HISS run on m-hafnium oxide, substitutional F impurity at the O site next to H in an interstitial position, O site with Hf coordination number 3 and average bond distance 2.08 Å, supercell moment 1 μB for charge +1, 0 μB for charge 0, metastable atomic arrangement for charge +1 (remark: one charge is never the lowest (negative U); one vibration describes it poorly; the host also self-traps holes; such barriers missed their lab check, and real ones can be far lower) finished: classical hole-capture energy barrier from the crossing of the configuration-coordinate curves, initial charge 0 = 0.23 eV, nonradiative hole capture barrier in the Marcus approximation, charge state 0 before capture = 0.05 eV
r2SCAN meta-GGA run on 4H-silicon carbide, substitutional Rh impurity at the Si site, at a hexagonal (h) Si lattice site, total spin moment 1 μB in the 0 charge state and 2 μB in the -1 charge state (remark: from an extrapolated curve; such barriers missed their lab check, and real ones can be far lower) finished: classical electron trapping barrier from configuration-coordinate potential energy curves, defect charge 0 before capture = 0.21 eV, classical hole-capture energy barrier from the crossing of the configuration-coordinate curves, initial charge -1 = 2.31 eV
r2SCAN meta-GGA run on hexagonal gallium nitride, substitutional Sn impurity at the Ga site next to a vacancy on the Ga sublattice, overall spin moment 1 μB when the defect charge is -1, 0 μB when it is -2 (remark: from an extrapolated curve; such barriers missed their lab check, and real ones can be far lower) finished: classical hole-capture energy barrier from the crossing of the configuration-coordinate curves, initial charge -2 = 1.12 eV
HISS run on alpha-quartz silica, vacancy on the Si sublattice, net spin moment: 1 μB for charge -1, 0 μB for charge -2, metastable defect configuration for charge -2 (remark: one charge is never the lowest (negative U); one vibration describes it poorly; such barriers missed their lab check, and real ones can be far lower) finished: classical electron trapping barrier from configuration-coordinate potential energy curves, defect charge -1 before capture = 1.44 eV, Marcus barrier for electron capture in charge state -1 = 0.95 eV, nonradiative hole capture barrier in the Marcus approximation, charge state -2 before capture = 2.11 eV